Computed values

According to PBE, B2CaO6Pt (R-3) (+1.5% biaxial strain parallel to (10-10), zero out-of-plane strain) (remark: doubtful) has a hole conductivity effective mass (directional harmonic mean) of 2.519 m₀.
At the rev-vdW-DF2 level, ordered Mg0.5Cd0.5SnO2 (P4mm) (remark: doubtful) shows a hole conductivity effective mass (directional harmonic mean) of 1.953 m₀.
According to r2SCAN+rVV10, WCr3O12 (Pm) has a hole conductivity effective mass (directional harmonic mean) of 2.372 m₀.
At the PBEsol level, C2ClSc3 (P-3m1) (remark: doubtful) shows a hole conductivity effective mass (directional harmonic mean) of 0.361 m₀.
According to PBE, GeSi3O8 (P-4m2) (remark: doubtful) has a hole conductivity effective mass (directional harmonic mean) of 1.868 m₀.
At the revTPSS level, Hf2KO6Sc (Amm2) shows a hole conductivity effective mass (directional harmonic mean) of 1.750 m₀.
According to SCAN, ordered PbHf0.5Ti0.5O3 (P4mm) (-2% (001) biaxial strain) has a hole conductivity effective mass (directional harmonic mean) of 0.510 m₀, an E(ε) − E(0) of 6.593 meV atom⁻¹ and a direction-averaged in-plane stress σip (positive for tension) of -3.768 GPa.
According to MS2, ordered InSe0.25S0.75 (Pm) has a hole conductivity effective mass (directional harmonic mean) of 0.333 m₀.